Computed values

crystal & symmetry & case & theory & remark & net magnetization [μB/atom] \\
\hline
K$_3$NiO$_2$ & P4$_2$/mnm & under biaxial strain of -1% in the (110) plane & DFT-r2SCAN & - & 0.17 \\
Co$_8$Pt & I4/mmm & uniaxially strained by +1% along [110] & DFT-r2SCAN & - & 1.67 \\
Rb$_3$MnCl$_5$ & I4/mcm & cell parameters taken from Cs$_3$MnCl$_5$ & HISS & - & 0.56 \\
Hf$_5$FeAg$_4$ & P4/mmm & - & DFT-HSE06 & doubtful: the cell isn't fully relaxed & 0.02 \\